- monoclinic Ba3YWAs5 (P2_1/c): DFT-r2SCAN enthalpy of formation -1.09 eV/atom
- trigonal SiP2N4S (P3): r²SCAN+rVV10 enthalpy of formation -0.57 eV/atom
- MgScCl4 (P-3m1), element: Sc: r²SCAN+U+V (U and V by linear response) maximum local magnetic moment (r2SCAN+U+V) 0.67 μB
- Ti3BC (Cmcm): DFT-r2SCAN theoretical density 4.59 g/cc, formation energy with respect to competing phases 82 meV/atom, cohesive energy 6.30 eV/atom, total DOS at the Fermi energy 0.65 per eV per atom